DFT results

The etch step (*Si)2(*SiH)Si(OH) + HCl(g) → (*Si)2(*SiH)SiCl + H2O(g) (HCl replacing OH) on silicon (100)-(2×1) whose dimers each hold one OH and one hydrogen, with all OH on the same side of the row (1.18 nm² surface cell) was studied in r2SCAN+rVV10, where its length of the newly formed Si-Cl bond in the product equals 2.10 Å.